Compound & Case & Functional & Remark & Result \\
\hline
freestanding Hf$_{0.5}$Zr$_{0.5}$O$_2$ membrane with (110) faces and 6 cation layers, derived from the centrosymmetric Pbcn polymorph & orientation given in the axes of a 5.0 × 5.7 × 5.2 Å cell, Hf planes alternating with Zr planes, both faces clean & PBEsol in Quantum ESPRESSO on r2SCAN+rVV10 geometries & not checked against measurements & specific surface energy (mean of both faces) 1.4 J m⁻² \\
a free-standing (001) film of 5 cation layers cut from tetragonal (P42/nmc) ZrO2 & indexed on a 3.6 × 3.6 × 5.2 Å cell, bare & HSE06 on r2SCAN+rVV10 geometries & not checked against measurements & specific surface energy (mean of both faces) 1.3 J m⁻²; energy with respect to the bulk monoclinic (P21/c) phase 504.2 meV per cation; E$_{rel}$ of the parent crystal (reference: bulk monoclinic P21/c) 95.3 meV per cation; absolute vacuum-level difference between the two surfaces 0.01 eV \\
Pca2_1 HfO$_2$ (101) slab in vacuum (12 cation layers) & P ∥ c, OH⁻(ads) on the P+ face and H⁺(ads) on the P− face, 1 of each per 36 Å² cell & PBEsol on r2SCAN+rVV10 geometries & not checked against measurements & specific surface energy (mean of both faces, relative to the crystal and free H2O at 0 K) 1.2 J m⁻²; excess energy over the bulk monoclinic (P21/c) polymorph and free H$_2$O molecules at 0 K 296.5 meV per cation; E$_{rel}$ of the parent crystal (reference: bulk monoclinic P21/c) 60.0 meV per cation; total-energy change per pair of compensating surface charges, relative to the bare film, with H$_2$O consumed (negative if favored) -3.910 eV \\